A (11-20)-oriented surface of hexagonal Al3Rh (space group P63/mmc, #194) (10.6 Å thick) was studied in MS0 (remark: doubtful: it includes the strain energy of another functional's geometry), where its surface energy equals 1.33 J/m².
Within DFT-HSE06, an As_N center (site 1 of 4) in monoclinic TaSr2N3 (space group C2/c, #15) (on 1 of 12 sublattice sites) is found to have a substitution energy of 1.35 eV.
Within DFT-r2SCAN, the (101) surface of PdAuAl4 (space group P4/mmm) (3.4 Å film) is found to have a mean distance to the nearest neighbour of 2.470 Å, a distance between the film's outermost nuclei of 1.197 Å and a shortest distance between two atoms of 2.458 Å.
tetragonal MnLiAgAsTe4 (space group I-4, #82) was studied in AM05, where its magnetic moment equals 0.50 μB per atom.
Within DFT-HSE06, the (110) surface of Ti5Ru4Al (space group P4/mmm) (4.3 Å film) is found to have a work function of 4.37 eV.
Within DFT-HSE06, a neutral H_i center in triclinic CsHSe (space group P-1, #2) (supercell size: 36 atoms) is found to have a calculated widest gap near the Fermi level of 1.927 eV, a calculated gap between filled and empty levels of 1.756 eV, a net spin moment of the cell of 1 μB and a largest spin moment on one atom of 0.290 μB.
A Sn_Ga center in tetragonal GaRh2CaSi (space group I4mm, #107) (on 1 of 5 sublattice sites) was studied in DFT-r2SCAN, where its substitution energy equals 0.48 eV.
cementite-type Cr3C was studied in r2SCAN+rVV10, where its volume equals 9.5 Å³ per atom.
rhombohedral NbTa (space group R-3m, #166) was studied in optB88-vdW, where its density of states within about 0.4 eV of the Fermi level equals 0.954 states/eV per atom and its energy of mixing from Nb and Ta in the Fd-3m structure equals -15.30 meV/atom.
A (001)-oriented surface of monoclinic AlCuTi2 (space group P21/m, #11) (7.5 Å thick) was studied in PET-OMat-S (machine-learned potential), where its surface energy equals 2.09 J/m².
A neutral Sn vacancy in a sheet of Sn2HfF8 (33-atom cell) was studied in DFT-PBEsol, where its calculated widest gap near the Fermi level equals 3.867 eV and its calculated gap between filled and empty levels equals 3.867 eV.
An As_O center (site 1 of 3) in monoclinic V2TiBaO8 (space group C2/m, #12) (on 1 of 32 sublattice sites) was studied in HISS, where its calculated widest gap near the Fermi level equals 1.559 eV, its calculated gap between filled and empty levels equals 1.001 eV, its net spin moment of the cell equals 1 μB and its largest spin moment on one atom equals 0.599 μB.